DFT results

| Compound | Space group | System | Method | Result |
|---|---|---|---|---|
| TiS2I2 | C2/m | - | r2SCAN+rVV10 | m*e (∥ layers) 2.8 m_0; me* (DOS) 4.4 m_0; effective conduction band density of states (300 K) 2.3e+20 cm^-3; energy difference between the first and second conduction bands 0.94 eV; mh* 2.1 m_0; mh* (∥ layers) 2.5 m_0 |
| hexagonal ScBa3Te5 | P63/mcm | - | r2SCAN+rVV10 | unscreened Drude ħω_p 2.64 eV; minimum Drude plasma frequency over polarization directions 0.17 eV; lowest volume plasmon energy Ep 1.62 eV; onset of interband transitions 0.38 eV; width of the transparency window above the plasmon 0.00 eV; fraction of incident sunlight absorbed by an opaque specimen 67 % |
| rhombohedral Pd2CsS3 | R-3m | - | r2SCAN+rVV10 | electron effective mass in the ab plane 0.40 m_0; effective electron mass in the c direction 1.2 m_0 |
| trigonal cesium hexahydroperoxostannate (Cs2SnO12H6) | P-3 | - | r2SCAN+rVV10 | E_form -0.85 eV atom⁻¹ |
| tetragonal Au4MgSr2Ge3 | P-4m2 | - | r2SCAN meta-GGA | 5d-projected electron count per Au site in the occupied bands 9.7; mean energy of the filled gold 5d states measured from the Fermi level -5.08 eV; 4s-projected electron count per Ge site in the occupied bands 1.7; mean energy of the filled germanium 4s states measured from the Fermi level -8.61 eV; 4p-projected electron count per Ge site in the occupied bands 3.5; mean energy of the filled germanium 4p states measured from the Fermi level -3.08 eV |
| CaLaCuSe3 | Cmcm | - | r2SCAN+rVV10 shifted to the HSE06 gap | refractive index na at 589 nm 2.87; n (E ∥ b, λ = 589 nm) 2.86; index of refraction along c at a wavelength of 589 nm 2.88 |
| triclinic C9H12Cl2N4 | P-1 | - | r2SCAN+rVV10 | me* (DOS) 9.9 m_0; effective conduction band density of states (300 K) 7.8e+20 cm^-3; energy difference between the first and second conduction bands 0.14 eV; mh* 5.1 m_0; hole density-of-states effective mass 8.6 m_0; NV (300 K) 6.3e+20 cm^-3 |
| orthorhombic Zn3PdSr | Cmcm | - | r2SCAN meta-GGA | ωp 5.03 eV; RMS Fermi velocity 6.82 ×10⁵ m/s; bulk resistivity × electron mean free path 14.8 ×10⁻¹⁶ Ω m²; minimum unscreened plasma frequency 4.31 eV; maximum Drude plasma frequency 5.59 eV; resistivity × MFP along the best axis 12.1 ×10⁻¹⁶ Ω m² |
| C24H12N2S2 | P-1 | - | r2SCAN+rVV10 | E_above_hull 280 meV per atom; cohesive energy (E_coh) 5.58 eV atom⁻¹; mass per unit volume 1.49 g/cc |
| W2Ru5GaB2 | P4/mbm | - | r2SCAN meta-GGA | DOS at EF with SOC 0.24 per eV per atom |
| cubic InAg4Sb | F-43m | 121Sb Mössbauer spectrum | r2SCAN meta-GGA | Sb isomer shift δ (vs. InSb) -3.80 mm/s; Sb quadrupole coupling constant 0.00 mm/s |
| triclinic UK2As2Se6 | P-1 | - | r2SCAN+rVV10 | electron effective mass 21.00 m_0 |